Calculated properties

[r²SCAN+rVV10] amorphous Al2O3 with 7.2 OH/nm², reaction [C2H5O]* + MoOCl4 → Cl* + [C2H5O]MoOCl3 at a full inhibitor layer of ethanol (bound by EtOH + OH* → C2H5O* + H2O; 5.4 per nm²), less one molecule per cell,, 1.11 nm² of surface per supercell (remark: not checked against measurements; an unconfirmed saddle; one patch of a glass that a learned potential made; the slab has a lower form): transition-state energy relative to the separated reactants = -0.40 eV, E_TS − E_IS, with the adsorbed state as initial state (IS) = 0.48 eV